Simulation summary

compound & symmetry & case & method & remark & result \\
\hline
Hf4SSe5Te2 & Pm & - & r2SCAN+SOC & - & mean density of states in a window of roughly ±0.4 eV centred on EF 0.285 states/eV per atom \\
tetragonal ordered FeAl0.25Ga0.75Ge & I4mm & - & LDA & - & mean density of states in a window of roughly ±0.4 eV centred on EF 0.607 states/eV per atom \\
tetragonal HfTaGa & P4/nmm & - & r2SCAN & doubtful & mean density of states in a window of roughly ±0.4 eV centred on EF 0.647 states/eV per atom \\
tetragonal ordered RuRh2In2.5Ga0.5 & I4mm & +2% axial strain in the [110] direction & HSE06 & - & mean density of states in a window of roughly ±0.4 eV centred on EF 0.228 states/eV per atom; E_strain 3.352 meV per atom; σ_uniaxial (tensile > 0) 3.438 GPa \\
orthorhombic MnFe3Co2Ni2 & C222 & - & TASK & - & mean density of states in a window of roughly ±0.4 eV centred on EF 0.682 states/eV per atom; spin polarisation in the vicinity of the Fermi level -65.02 %; largest on-site spin moment 3.589 Bohr magnetons \\
trigonal CrW2Ni9 & P-3m1 & - & OFR2 & - & mean density of states in a window of roughly ±0.4 eV centred on EF 1.089 states/eV per atom; spin polarisation in the vicinity of the Fermi level 32.52 %; largest on-site spin moment 3.200 Bohr magnetons \\
orthorhombic Ta2Ru & Fmmm & - & r2SCAN+D3(BJ)+SOC & - & mean density of states in a window of roughly ±0.4 eV centred on EF 0.767 states/eV per atom \\
monoclinic PtCoCuAl2 & Cm & - & PBEsol & - & mean density of states in a window of roughly ±0.4 eV centred on EF 0.669 states/eV per atom; Γ-point frequency of the computational cell's topmost phonon branch 407.0 cm^-1 \\
orthorhombic YCuIn3 & Fmm2 & - & WC & - & mean density of states in a window of roughly ±0.4 eV centred on EF 0.287 states/eV per atom \\
tetragonal RhSn2 & I4/mcm & - & r2SCAN & doubtful & mean density of states in a window of roughly ±0.4 eV centred on EF 0.381 states/eV per atom \\
trigonal AlIn5P6 & P-31m & - & vdW-DF3-opt2 & - & mean density of states in a window of roughly ±0.4 eV centred on EF 0.381 states/eV per atom; Γ-point frequency of the computational cell's topmost phonon branch 263.3 cm^-1 \\
L10 IrMn & P4/mmm & +0.75% uniaxial strain along [001] & LDA & - & mean density of states in a window of roughly ±0.4 eV centred on EF 1.093 states/eV per atom; largest on-site spin moment 2.218 Bohr magnetons \\
monoclinic Cu2CdGeSeSTe2 & Cm & - & LDA & - & mean density of states in a window of roughly ±0.4 eV centred on EF 0.148 states/eV per atom \\
Nb3Ru & P4/mmm & - & r2SCAN+SOC & - & mean density of states in a window of roughly ±0.4 eV centred on EF 0.653 states/eV per atom \\
monoclinic Au2PbSb2 & C2/m & - & PBEsol & - & mean density of states in a window of roughly ±0.4 eV centred on EF 0.502 states/eV per atom; Γ-point frequency of the computational cell's topmost phonon branch 127.6 cm^-1 \\
monoclinic V3CoIr2 & C2/m & - & vdW-DF3-opt2 & - & mean density of states in a window of roughly ±0.4 eV centred on EF 1.147 states/eV per atom \\
tetragonal ordered Pd4Te0.5S0.5 & P-4 & - & mBEEF & - & mean density of states in a window of roughly ±0.4 eV centred on EF 0.502 states/eV per atom \\
Ba2SrCu3O6 & C2/m & +0.8% biaxial strain in the (100) plane & r2SCAN+SOC & doubtful: the average over energy may be far from the value at the Fermi level itself, and can even change the other way & mean density of states in a window of roughly ±0.4 eV centred on EF 0.205 states/eV per atom \\
NiAuIn4 & P4/mmm & - & OFR2 & doubtful & mean density of states in a window of roughly ±0.4 eV centred on EF 0.403 states/eV per atom \\
tetragonal ZrVGe & P4/nmm & - & PBEsol & - & mean density of states in a window of roughly ±0.4 eV centred on EF 0.524 states/eV per atom; Γ-point frequency of the computational cell's topmost phonon branch 314.0 cm^-1 \\
Ta10MoW & C2/m & - & r2SCAN+D3(BJ)-ATM+SOC & - & mean density of states in a window of roughly ±0.4 eV centred on EF 1.099 states/eV per atom \\
tetragonal Ta3Li2 & I4/mmm & - & BEEF-vdW & - & mean density of states in a window of roughly ±0.4 eV centred on EF 0.756 states/eV per atom \\
cubic ordered CoSn0.25Si1.75 & P-43m & - & r2SCAN & - & mean density of states in a window of roughly ±0.4 eV centred on EF 0.324 states/eV per atom; GH 69.80 GPa; Young's modulus (Voigt–Reuss–Hill average) 185.7 GPa; Γ-point frequency of the computational cell's topmost phonon branch 387.2 cm^-1; ΔH_mix relative to CoSi2 (Fm-3m) and CoSn2 (Fm-3m) 93.20 meV per atom; Hill-averaged Poisson ratio 0.330 \\
trigonal Ta2TiSi3C6 & P3m1 & under +1.2% shear between [0001] and [11-20] & r2SCAN+SOC & - & mean density of states in a window of roughly ±0.4 eV centred on EF 0.285 states/eV per atom; E_strain 0.311 meV per atom; shear component of the stress tensor 0.690 GPa \\
SnCd5Se5Te & P3m1 & on the lattice of SnGe5Se5Te & PBEsol & - & mean density of states in a window of roughly ±0.4 eV centred on EF 0.156 states/eV per atom \\
cubic Nb6IrPt & Pm-3 & - & PBEsol & - & mean density of states in a window of roughly ±0.4 eV centred on EF 0.895 states/eV per atom; GH 99.11 GPa; Young's modulus (Voigt–Reuss–Hill average) 260.3 GPa; Γ-point frequency of the computational cell's topmost phonon branch 281.7 cm^-1; ΔH_mix relative to Nb3Pt (Pm-3n) and Nb3Ir (Pm-3n) -3.464 meV per atom; Hill-averaged Poisson ratio 0.313 \\
orthorhombic ordered TiTaSe0.5S0.5 & Imma & - & HSE06+D3(BJ) & - & mean density of states in a window of roughly ±0.4 eV centred on EF 0.369 states/eV per atom; GH 86.29 GPa; Young's modulus (Voigt–Reuss–Hill average) 208.8 GPa; Γ-point frequency of the computational cell's topmost phonon branch 367.2 cm^-1; ΔH_mix relative to TiTaSe (P4/nmm) and TiTaS (P4/nmm) 11.28 meV per atom; Hill-averaged Poisson ratio 0.210 \\
tetragonal SnGe5 & P-4m2 & - & PBEsol & - & mean density of states in a window of roughly ±0.4 eV centred on EF 0.079 states/eV per atom \\
orthorhombic WB2 (tungsten diboride) & Cmmm & - & PBEsol & - & mean density of states in a window of roughly ±0.4 eV centred on EF 0.433 states/eV per atom; Γ-point frequency of the computational cell's topmost phonon branch 859.7 cm^-1 \\
LuScIn4S8 & C2/m & -1% biaxial strain in the (010) plane & r2SCAN+SOC & - & mean density of states in a window of roughly ±0.4 eV centred on EF 0.383 states/eV per atom; E_strain 1.026 meV per atom; mean biaxial stress (tension positive) -0.727 GPa \\
hexagonal Ta6As5P & P-62m & - & MS0 & - & mean density of states in a window of roughly ±0.4 eV centred on EF 0.172 states/eV per atom \\
TaNbWMn & Imm2 & - & r2SCAN+rVV10 & - & mean density of states in a window of roughly ±0.4 eV centred on EF 0.621 states/eV per atom \\